DFT results

compound & space group & system & functional & remark & result \\
\hline
Cr3Mn & Cmcm & on the lattice of Cr3Ru & PBEsol+DMFT & - & largest lasting moment of a d shell in the paramagnet 0.661 μB; largest instantaneous moment of a d shell 2.128 μB; mass enhancement of the quasiparticles 1.501 \\
CuNiO$_2$ & I4$_1$22 & +3% biaxial strain in the (100) plane, other dimensions held & PBEsol+DMFT & - & largest lasting moment of a d shell in the paramagnet 1.819 μB; largest instantaneous moment of a d shell 1.869 μB \\
Mg4IrNiIn2 & P-6m2 & on the lattice of Mg4IrPtIn2 & PBEsol+DMFT & - & largest lasting moment of a d shell in the paramagnet 0.066 μB; largest instantaneous moment of a d shell 0.921 μB; mass enhancement of the quasiparticles 1.076 \\
MoO$_6$V$_2$ & P$\bar{3}$1m & - & PBEsol+DMFT & - & largest lasting moment of a d shell in the paramagnet 1.393 μB; largest instantaneous moment of a d shell 1.969 μB; mass enhancement of the quasiparticles 3.225 \\
bcc iron & Im$\bar{3}$m & +1% biaxial strain in the (110) plane & PBEsol+DMFT & - & largest lasting moment of a d shell in the paramagnet 1.678 μB; largest instantaneous moment of a d shell 2.294 μB \\
Co$_4$Nb$_8$Sb$_3$Sn & Cm & - & PBEsol+DMFT & - & largest lasting moment of a d shell in the paramagnet 0.246 μB; largest instantaneous moment of a d shell 1.764 μB; mass enhancement of the quasiparticles 1.271 \\
CrCuPt$_6$ & Fm$\bar{3}$m & at 6 GPa & PBEsol+DMFT & - & largest lasting moment of a d shell in the paramagnet 3.283 μB; largest instantaneous moment of a d shell 3.585 μB \\
copper metavanadate & P$\bar{1}$ & -2.4% biaxial strain in the (001) plane & PBEsol+DMFT & - & largest lasting moment of a d shell in the paramagnet 0.806 μB; largest instantaneous moment of a d shell 0.934 μB \\
CCr$_2$PtW & P4/mmm & on the lattice of WCr2PtN & PBEsol+DMFT & - & largest lasting moment of a d shell in the paramagnet 0.940 μB; largest instantaneous moment of a d shell 2.231 μB; mass enhancement of the quasiparticles 1.868 \\
In$_3$Pd$_2$PtTi$_3$ & P$\bar{6}$2m & +2.4% uniaxial strain along [0001] & PBEsol+DMFT & - & largest lasting moment of a d shell in the paramagnet 0.446 μB; largest instantaneous moment of a d shell 1.683 μB; mass enhancement of the quasiparticles 1.486 \\
LuCu6Se8 & Fm-3m & - & PBEsol+DMFT & - & largest lasting moment of a d shell in the paramagnet 0.000 μB; largest instantaneous moment of a d shell 0.334 μB; mass enhancement of the quasiparticles 1.002 \\
CsCl-type cobalt monosilicide & - & +1% uniaxial strain along [111] & PBEsol+DMFT & - & largest lasting moment of a d shell in the paramagnet 0.253 μB; largest instantaneous moment of a d shell 1.311 μB; mass enhancement of the quasiparticles 1.430 \\
Ir$_2$V$_3$ & P4/mmm & - & PBEsol+DMFT & - & largest lasting moment of a d shell in the paramagnet 0.381 μB; largest instantaneous moment of a d shell 1.883 μB; mass enhancement of the quasiparticles 1.282 \\
TiO & Fm-3m & - & PBEsol+DMFT & - & largest lasting moment of a d shell in the paramagnet 0.282 μB; largest instantaneous moment of a d shell 1.550 μB; mass enhancement of the quasiparticles 1.486 \\
C$_2$Hf$_2$TiW$_3$ & P3m1 & - & PBEsol+DMFT & - & largest lasting moment of a d shell in the paramagnet 0.125 μB; largest instantaneous moment of a d shell 1.562 μB; mass enhancement of the quasiparticles 1.027 \\
Al$_6$LaMn & P4/mmm & on the lattice of SrMnAl6 & PBEsol+DMFT & - & largest lasting moment of a d shell in the paramagnet 2.352 μB; largest instantaneous moment of a d shell 2.728 μB \\
Al$_4$Cr$_3$ & I4/mmm & -2.4% biaxial strain in the (001) plane, other dimensions held & PBEsol+DMFT & - & largest lasting moment of a d shell in the paramagnet 1.724 μB; largest instantaneous moment of a d shell 2.500 μB \\
Ge$_2$HfMo$_2$Ta & P4mm & - & PBEsol+DMFT & - & largest lasting moment of a d shell in the paramagnet 0.127 μB; largest instantaneous moment of a d shell 1.727 μB; mass enhancement of the quasiparticles 1.054 \\
Bi$_2$O$_6$RuTi & R3 & - & PBEsol+DMFT & - & largest lasting moment of a d shell in the paramagnet 0.032 μB; largest instantaneous moment of a d shell 1.141 μB \\
Co$_3$Ru$_4$W & Cmm2 & at 1.5 GPa & PBEsol+DMFT & - & largest lasting moment of a d shell in the paramagnet 0.335 μB; largest instantaneous moment of a d shell 1.551 μB; mass enhancement of the quasiparticles 1.417 \\
Ge$_4$NiZr & P4/mmm & - & PBEsol+DMFT & - & largest lasting moment of a d shell in the paramagnet 0.032 μB; largest instantaneous moment of a d shell 0.979 μB; mass enhancement of the quasiparticles 1.026 \\
CuMnRbTe$_2$ & I$\bar{4}$m2 & - & PBEsol+DMFT & - & largest lasting moment of a d shell in the paramagnet 4.747 μB; largest instantaneous moment of a d shell 4.775 μB \\
BaCu$_2$O$_3$ & Cmmm & -0.5% biaxial strain in the (001) plane & PBEsol+DMFT & - & largest lasting moment of a d shell in the paramagnet 0.786 μB; largest instantaneous moment of a d shell 0.919 μB \\
Ba$_{2}$PrRuO$_{6}$ & P4/mmm, #123 & - & PBEsol+DMFT & - & largest lasting moment of a d shell in the paramagnet 2.238 μB; largest instantaneous moment of a d shell 2.575 μB \\
CrIr$_7$ & Fm$\bar{3}$m & +3% biaxial strain in the (111) plane, other dimensions held & PBEsol+DMFT & - & largest lasting moment of a d shell in the paramagnet 1.871 μB; largest instantaneous moment of a d shell 2.724 μB; mass enhancement of the quasiparticles 1.971 \\
Cu$_2$MnZn & P4/mmm & - & PBEsol+DMFT & - & largest lasting moment of a d shell in the paramagnet 3.262 μB; largest instantaneous moment of a d shell 3.459 μB \\
hexagonal FeGe & P6/mmm & - & PBEsol+DMFT & - & largest lasting moment of a d shell in the paramagnet 1.194 μB; largest instantaneous moment of a d shell 2.016 μB; mass enhancement of the quasiparticles 2.932 \\
FeIr$_9$V$_2$ & P4/mmm & - & PBEsol+DMFT & not the ground state & largest lasting moment of a d shell in the paramagnet 2.135 μB; largest instantaneous moment of a d shell 2.546 μB \\
NiRu$_3$ & Imm2 & - & PBEsol+DMFT & - & largest lasting moment of a d shell in the paramagnet 0.117 μB; largest instantaneous moment of a d shell 1.582 μB; mass enhancement of the quasiparticles 1.303 \\
Au$_6$GaPd & I4/mmm & - & PBEsol+DMFT & - & largest lasting moment of a d shell in the paramagnet 0.012 μB; largest instantaneous moment of a d shell 0.659 μB; mass enhancement of the quasiparticles 1.004 \\
FeNi$_4$Pd$_4$ & C2/m & - & PBEsol+DMFT & - & largest lasting moment of a d shell in the paramagnet 2.893 μB; largest instantaneous moment of a d shell 3.021 μB \\
MnCo2In3 & P4/mmm & - & PBEsol+DMFT & - & largest lasting moment of a d shell in the paramagnet 3.432 μB; largest instantaneous moment of a d shell 3.587 μB \\